DFT results

Within r2SCAN, Y on Zr's site next to interstitial F in monoclinic ZrO2 [P21/c] (charge -2) is found to have a net Bader charge of one oxygen atom located 3.1 Å from the centre of the defect of -1.36 e, a net Bader charge of one zirconium atom located 3.2 Å from the centre of the defect of 2.67 e, a net Bader charge of one oxygen atom located 3.3 Å from the centre of the defect of -1.35 e, a net Bader charge of one oxygen atom located 3.4 Å from the centre of the defect of -1.34 e, a net Bader charge of one oxygen atom located 3.5 Å from the centre of the defect of -1.37 e and a net Bader charge of one oxygen atom located 3.7 Å from the centre of the defect of -1.35 e.
Within ωB97X-D3(BJ), the gas-phase insertion Ti(CH3)2Cp2 + SiF2 → Ti(SiF2CH3)(CH3)Cp2 is found to have an entropy change of the reaction at 298 K and 1 bar of -183.4 J/(mol K) and a ZPE correction to ΔH_rxn of 11.1 kJ/mol.
Within r2SCAN, an O atom (bonded to 2 In, 1 Ga and 1 Zn; 2.82 Å from the defect) at an O vacancy (charge +2; the missing O was bonded to 2 In, 1 Ga and 1 Zn; nearest metals Ga at 1.6 Å, Zn at 2.1 Å, In at 2.6 Å, In at 2.8 Å and Zn at 3.4 Å) in amorphous In-Ga-Zn-O (In:Ga:Zn = 2:1:2) (remark: not checked against measurements; a learned potential made the glass; without the cell's charged background, about 0.2 eV higher per unit of positive charge; with the core hole its sign may differ) is found to have an initial-state oxygen 1s core-electron binding energy minus its mean value in the film without defects of 0.54 eV and an O 1s BE shift (initial state only, same atom, defective minus pristine) of 0.12 eV.
the reaction cyclo[CH(O)CH2CH2CHCHCH2CH2CH]* → cyclo[CCH(O)CH2CH2CHCHCH2CH2]* + H* on Ir(100) was studied in optB88-vdW//rev-vdW-DF2 (remark: not checked against measurements), where its ΔE of reaction with adsorbates at infinite separation equals -0.91 eV.
Within RPBE//rev-vdW-DF2, the reaction AlH* → Al* + H* on Al/Cu-terminated θ-CuAl2(101) (remark: this method puts whole depositions too far uphill) is found to have a ΔE of reaction with adsorbates at infinite separation of -0.23 eV.
A surface Ru atom (bonded to 9 Ru, and to N of the adsorbate; 0.1 Å above the adsorbate-free surface's top heavy atom) beside intact adsorbed Zr(NEtMe)4 on clean Ru(0001) (at a coverage of 0.63/nm²) was studied in RPBE ΔSCF on r2SCAN+rVV10 geometries (remark: its lab check passed, but had no case like this), where its Ru 3d5/2 core-level binding energy (CLBE, Fermi-level reference, aligned to one measured peak) equals 279.77 eV and its binding energy offset of the ruthenium 3d5/2 photoemission peak from the substrate's own peak equals -0.23 eV.
Within HSE06 ΔSCF, an O atom (bonded to 1 In at 2.14 Å and 3 Hf at 2.21 to 2.40 Å; 1.5 Å into the amorphous HfO2 from the interface) in a stack of a-HfO2 on a-InGaZnO4 (remark: atoms' shifts narrowly missed their lab check; one small model of the interface) is found to have a ΔBE(O 1s) vs. the amorphous HfO2 interior mean of 0.71 eV.
the reaction PtCl2(CO)2* → PtCl2(CO)* + CO* on Si-terminated PtSi(011) (axes b < a < c) precovered with 3.8 CH3 per nm² (in-plane cell area 1.58 nm²) was studied in rev-vdW-DF2 (remark: this method missed its lab check on clean surfaces' barriers; only an estimate, as no saddle converged; further bonds break past the saddle), where its transition-state energy relative to the gas-phase reactant equals -1.53 eV.
Within r2SCAN+rVV10, the band of the antisymmetric C-H stretch of CH3 bonded to C (one mode per cell) at the reacting site before the step Et* + H* → C2H6 (earlier: C2H6 dissociates at a bond to H) on clean Mo(110) (in-plane cell area of 1.1 nm²) (remark: not checked against measurements) is found to have an IR intensity per cell with the field normal to the surface of 0.0 km/mol.
Within PBEsol on HSE06 geometries, Fe at the Y position in cubic yttrium sesquioxide (charge +2, spin 3/2, on the Y site with 6 O at a mean 2.28 Å, about S6 symmetry, nucleus: Y with 6 O at 2.21 to 2.42 Å, 3.47 Å from the atom with the most spin, mean of 6 alike) is found to have an integrated spin magnetization in the atom's Voronoi volume of 0.006 electrons.
An O atom (bonded to 3 In and 1 Zn; 2.65 Å from the defect) at an O vacancy with one H 2.9 Å away (charge -1; as H on metal; the missing O was bonded to 2 In, 1 Ga and 1 Zn; the metals nearest to the vacant site are Ga at 1.4 Å, In at 2.0 Å, In at 2.2 Å, Zn at 2.4 Å and Ga at 3.2 Å) in amorphous In-Ga-Zn-O (In:Ga:Zn = 3:1:1) was studied in LAK on r2SCAN geometries (remark: such values missed their lab check; a learned potential made the glass; the structure isn't a minimum in HSE06; it may ionize in a larger cell; metals trap two of the electrons, and in HSE06 such forms are almost never as stable as charge +1), where its ¹⁷O quadrupole coupling C_Q (eQV_zz/h) equals -2.20 MHz.
Within r2SCAN, interstitial Pd in MgZnO2 [Pmc21] (an ordered alloy) is found to have a Bader charge on Pd for defect charge state q = +3 of 0.98 e, a Bader charge on Pd for defect charge state q = +1 of 0.29 e and a Bader charge on Pd for defect charge state q = 0 of -0.06 e.
Within HSE06 on r2SCAN geometries, sulfur-doped P6₃mc InN with 2.78% substitution on the nitrogen sublattice (8.9×10²⁰ dopant atoms/cm³) (neutral dopants on a regular lattice, r2SCAN cell of the dopant-free crystal, SOC off) (remark: not checked against measurements) is found to have an electron–dopant coupling strength (RMS matrix element × cell volume, Δk = 0.55 Å⁻¹, 1.44 eV from the CB edge) of 35 eV Å³.
Within PBEsol on HSE06 geometries, C on O's site with added H (charge +5; 0.7 Å into the amorphous In3GaZn2O8 from the interface; nearest its centre are O at 1.6 Å, C at 1.6 Å and H at 1.6 Å) in a stack of amorphous Al2O3 on amorphous In3GaZn2O8 (remark: atoms' shifts narrowly missed their lab check; one small model of the interface; includes a wider rearrangement of the stack; an unsure alignment; atoms move off their sites) is found to have a defect-induced initial-state O 1s core-level shift for one atom 3.8 Å from the defect center of 0.42 eV, a defect-induced initial-state O 1s core-level shift for one atom 4.0 Å from the defect center of 0.49 eV, a defect-induced initial-state O 1s core-level shift for one atom 4.1 Å from the defect center of 0.51 eV, a defect-induced initial-state Al 2p core-level shift for one atom 4.4 Å from the defect center of 1.13 eV and a defect-induced initial-state O 1s core-level shift for one atom 4.4 Å from the defect center of 0.57 eV.
A Zn atom (bonded to 4 O; 2.81 Å from the defect) at an O vacancy holding two H (charge 0; as two H on metals; the missing O was bonded to 3 In and 1 Zn; nearest metals In at 1.7 Å, Zn at 2.3 Å, In at 2.4 Å, In at 2.7 Å and In at 3.6 Å) in amorphous InZnO_x (In/Zn = 1/3) was studied in LAK on r2SCAN geometries (remark: such values missed their lab check; a learned potential made the glass), where its nuclear quadrupole coupling constant C_Q of ⁶⁷Zn equals 33.0 MHz.
Within r2SCAN, sodium on the aluminum sublattice at a threading mixed dislocation with b = 1/3⟨11-23⟩ in AlN (aluminium nitride) [P63mc, hexagonal] (b = 1/3⟨11-23⟩, line direction [0001], slip plane (1-100), lowest-energy core found, one defect every 10.0 Å along the line) is found to have a d_min(Na–X) in bulk, X = any neighboring atom, charge state -2 of 2.18 Å and a Löwdin charge of Na in the bulk, charge state -2 of 0.81 e.
C on O's site next to Si on Hf's site in HfO2 [Pca21] (charge +1, spin 1/2, on the O site with 4 Hf at a mean 2.18 Å, about C1 symmetry, nucleus: Hf with 7 O at 2.01 to 2.36 Å, 3.23 Å from the atom with the most spin) was studied in DD-PBE0 on HSE06 geometries (remark: the electron may be partly the host's own; the isotropic part lacks core polarization), where its Hf-177 isotropic HFCC equals 13.7 MHz and its dipolar ¹⁷⁷Hf hyperfine coupling constant T (A∥ = a_iso + 2T) equals 1.80 MHz.
Within r2SCAN, an O atom (bonded to 3 Ga at 1.78 to 1.92 Å) in amorphous Ga-Zn oxide (Ga:Zn = 5:1) (defect-free, quenched sample 5) (remark: such values missed their lab check; a learned potential made the glass) is found to have a ¹⁷O quadrupole coupling C_Q (eQV_zz/h) of 4.51 MHz and an asymmetry parameter η of the electric field gradient tensor of 0.33.
Within r2SCAN+rVV10, the reaction SiF4(g) → SiF3* + F* (dissociative adsorption) at the two atoms of one dimer (bare Si and bare Si) on 3C-SiC(001)-2x1, H-covered except at the site (A = 1.52 nm² per surface cell) is found to have a zero-point correction to Ea from the adsorbed state of 0.00 eV, a zero-point energy correction to the transition-state energy relative to the separated reactants of 0.02 eV, a ZPE contribution to the adsorption energy of the precursor state before reaction of 0.02 eV and a ΔZPE of reaction (separated reactants → product) of 0.05 eV.
An O atom (neighbours Ga at 1.86 Å (which has 5 O), Ga at 1.87 Å (5 O), Ga at 1.94 Å (5 O); 2.64 Å from the defect) at an O vacancy (charge 0; the missing O was bonded to 1 In, 1 Ga and 1 Zn; nearest metals In at 2.3 Å, Zn at 2.3 Å, Ga at 2.6 Å, Ga at 2.6 Å and Zn at 3.2 Å) in amorphous In-Ga-Zn-O (In:Ga:Zn = 1:4:1) (1 eV broadening applied, energy calibrant: measured ZnO peak) was studied in r2SCAN with half a core hole (remark: not checked against measurements; a learned potential made the glass; it may ionize in a larger cell; includes a lasting rearrangement of the glass), where its σ_peak (O K-edge absorption, 1st of 3 peaks) equals 1.17 Mb, its oxygen K-edge photoabsorption cross section at peak 2 of 3 equals 0.64 Mb and its O K-edge absorption cross section at the 3rd of 3 peaks equals 1.29 Mb.
Au at the Al position in ordered Ga0.875Al0.125As [F-43m, cubic] (alloy with ordered site occupancies) was studied in DD-RSH-CAM (remark: spin-orbit coupling matters here, and is left out; may be too deep; less sure for a partly filled d or f shell), where its (-/2-) double acceptor level above the valence band equals 0.91 eV and its (-/2-) double acceptor level below the conduction band equals 0.80 eV.
Within r2SCAN ΔSCF on HSE06 geometries, an added F atom (bonded to 2 Al at 1.80 to 1.88 Å with an angle of 135°; 0.9 Å into the amorphous Al2O3 from the interface) at an O vacancy with added F (charge +1; 0.9 Å into the amorphous Al2O3 from the interface) in a stack of Al2O3/As-terminated In0.5Ga0.5As(001) (remark: atoms' shifts narrowly missed their lab check; one small model of the interface; the alloy is an ordered stand-in) is found to have a F 1s BE referenced to the In0.5Ga0.5As VBM (calibrated to a single experimental peak) of 688.30 eV.
Within PBEsol, magnesium-doped Hf0.75Zr0.25O2 in the polar Pca2_1 phase, Mg on 6.25% of cation sites with compensating V_O on 3.12% of O sites (zero stress, single Hf23Zr7Mg2O62 SQS, lowest-energy unconstrained switching path found, 32 f.u. reversed) (remark: not checked against measurements) is found to have a barrier height for polarization switching of 30.2 meV per formula unit.
Pd at the Si position in beta-trisilicon tetranitride (charge -3, spin 1/2, about C1 symmetry, nucleus: N with 2 Si at 1.65 Å and 1 Pd at 2.13 Å, 2.13 Å from the atom with the most spin) was studied in r2SCAN on HSE06 geometries, where its ¹⁴N nuclear quadrupole coupling constant equals -2.08 MHz and its integrated spin magnetization in the atom's Voronoi volume equals 0.164 electrons.
Within rev-vdW-DF2, an ordered monolayer of the carboxylic acid C8H8O2 (R-COOH → RCOO* + H*, R = benzyl, H* on a surface anion) on bare anatase TiO2(101) (2.58 molecules per nm², 1 per cell) (remark: this kind of calculation missed its lab check; such tilts were far too large) is found to have a tilt angle of the tails relative to the surface normal of 74 degrees.
Within rev-vdW-DF2, a supported Zn_6 cluster on a single layer of MoS2 (lowest-energy isomer identified, without surface reaction) (remark: the same calculation in r2SCAN+rVV10 missed its lab check; a larger cell may hold a lower, longer shape) is found to have a binding energy per atom relative to isolated adatoms (positive = bound) of 0.23 eV, a detachment energy of one atom to an isolated adatom of 0.46 eV, a formation energy per atom with respect to bulk metal of 0.72 eV, a cohesive energy per atom of the adsorbed cluster, including its bonding to the surface, vs. free atoms (positive = bound) of 0.38 eV, an E_frag (4 + 2 atoms, fragments adsorbed) of 0.64 eV and an E_frag (3 + 3 atoms, fragments adsorbed) of 0.52 eV.
Within r2SCAN, interstitial Br in titanium aluminum nitride TiAlN2 [I41/amd, tetragonal] (non-ground-state site, Br occupying an N site and displacing that N, CN 3 Al / 3 Ti / 11 N, host N off lattice sites, d = 0.10 Å to nearest ideal N site) (remark: rough, from a coarse k-mesh) is found to have a relaxation volume of 26.8 Å3.
An H that isn't a hydroxyl's at an O vacancy holding one H (charge 0; with one electron trapped on metals) in low-density amorphous InGaZnO4 (5.24 g/cm³) was studied in LAK on r2SCAN geometries (remark: not checked against measurements; a learned potential made the glass; such forms are almost never the stable ones; some sites may ionize in a larger cell; some sites aren't minima in HSE06; some sites have a separate and much higher structure than the next lower charge's), where its mean ¹H A_iso over 29 sites equals 58 MHz, its lowest isotropic hyperfine constant of ¹H across 29 sites equals 4.0 MHz, its max. a_iso(¹H) over 29 sites equals 334 MHz, its 1σ spread in A_iso(¹H) across 29 sites equals 66 MHz, its a_iso(¹H), mean of 4 sites with 1 Ga bonded equals 33 MHz and its a_iso(¹H), mean of 3 sites with 2 Ga bonded equals 56 MHz.
Within HISS, interstitial H near the interface of Si3N4 on Si(111) (0.6 Å into the amorphous Si3N4 from interface 1, bonded to 1 N at charge +1, bonded to 1 Si at charge -1) (remark: one site in one model; a metastable level in HSE06; its rebonding leaves an atom further out short of a bond; the same calculation in HSE06 missed its lab check) is found to have a 0/-1 CTL with respect to the VBM of Si of 0.42 eV.
a symmetric Σ7 (321)[-111] tilt grain boundary in RuAl (CsCl structure) decorated with Al on Ru sites (GB solute coverage = 1.0 atoms nm⁻²) was studied in PBEsol (remark: not checked against measurements), where its segregation energy relative to the equivalent site in bulk RuAl (negative if bound), most stable site equals -0.52 eV.
An O atom (bonded to 1 Ga and 2 Zn; 2.98 Å from the defect) at an O vacancy holding one H (charge -1; as H on metal; the missing O was bonded to 1 Ga and 3 Zn; nearest metals Ga at 1.6 Å, Zn at 1.8 Å, Zn at 2.1 Å, Zn at 2.7 Å and Ga at 3.2 Å) in amorphous GaZnO_x (Ga/Zn = 1/5) was studied in LAK on r2SCAN geometries (remark: such values missed their lab check; a learned potential made the glass; metals trap two of the electrons, and in HSE06 such forms are almost never as stable as charge +1), where its ¹⁷O quadrupole coupling C_Q (eQV_zz/h) equals 4.33 MHz.
Within r2SCAN+rVV10, the band of the symmetric N-C stretch of CH3 bonded to N (4 modes per cell) at the reacting site after the step Hf(NMe2)4 → Hf(NMe2)3* + NMe2* on bare GaN(10-10) (1.0 nm² cell) (remark: the product may have lower forms) is found to have an average bond length for the stretching mode of 1.467 Å and a bond-parallel Cartesian force constant k∥ between the two bonded atoms of 18.3 eV/Å².